Calculated properties

At the HSE level, the (001) α-MgH2 surface (P42/mnm, tetragonal) (13.5 Å film) shows an electron affinity χ of 1.66 eV.
At the GGA-PBEsol level, the (11-20) trigonal CdZnSeTe surface (P3m1, trigonal) (6.4 Å film) shows an electron affinity χ of 3.77 eV.
At the HSE03 level, the (111) vacancy-ordered double perovskite Cs2SnI6 surface (13.3 Å film) shows an electron affinity χ of 5.26 eV.
At the PBE+D3(BJ) level, a sheet of Sb2STe2 (R3m) (2 layers) (remark: doubtful) shows an electron affinity χ of 5.35 eV.
At the GGA-PBEsol level, the (11-20) rhombohedral Na2Li2TeSe surface (R3m, rhombohedral) (7.1 Å film) shows an electron affinity χ of 2.42 eV.
According to r²SCAN, the (11-20) surface of KBiS2 (R-3m) (4.2 Å film) has an electron affinity χ of 1.93 eV.
At the BLYP level, the (11-20) surface of Pb5S4Se (R-3m) (6.4 Å film) shows an electron affinity χ of 4.04 eV.
At the HSE level, the point defect O(F) (1-fold site) in a sheet of VF4 (12.5% O) shows an electron affinity χ of 6.97 eV.
According to HSE06@PBE, a sheet of 3R-MoSe2 (2 layers) (remark: doubtful) has an electron affinity χ of 3.54 eV.
At the PBEsol+D3(BJ) level, a sheet of trigonal ordered AlSe0.5S0.5 (P3m1, trigonal) (4 layers) (remark: doubtful) shows an electron affinity χ of 4.24 eV.
According to HSE, the (110) tetragonal SrCaPBr surface (P4/mmm, tetragonal) (12.3 Å film) has an electron affinity χ of 2.47 eV.
According to HSE06@PBE, the (11-20) surface of MgZnTe2 (R3m) (8.8 Å film) has an electron affinity χ of 3.09 eV.